First-principles data

Within PBEsol ΔSCF on r²SCAN+rVV10 geometries, a Cl atom (in Cl3OW; bonded to W, and to 2 Ru of the surface) of reacted WOCl4 (split into Cl3OW (on Ru) and Cl (on Ru)) on bare Ru(0001) (coverage 0.99 per nm²) (remark: not checked against measurements; other products may be lower) is found to have a core-level Cl 2p3/2 binding-energy shift (relative to Cl bonded to W in gaseous WOCl4, after adding the adsorbate-free surface's work function) of -2.04 eV. Within r²SCAN ΔSCF on r²SCAN+rVV10 geometries, a Cl atom (in Cl2HMoOS; bonded to Mo; one of 2 alike) of the adsorbed product of the step O-MoOCl3* + H2S → O-MoOCl2(SH)* + HCl (earlier: MoOCl4 binds at O-H and loses Cl as HCl) on α-cristobalite SiO2(101) with 4.9 single silanols per nm² (coverage 0.61 per nm²) (remark: not checked against measurements; the product may have lower forms) is found to have a core-level Cl 2p3/2 binding-energy shift (relative to Cl bonded to Mo in gaseous MoOCl4) of -0.70 eV, an initial-state part of the Cl 2p3/2 shift (relative to Cl bonded to Mo in gaseous MoOCl4) of -0.08 eV and a final-state (screening) part of the Cl 2p3/2 shift (relative to Cl bonded to Mo in gaseous MoOCl4) of -0.62 eV.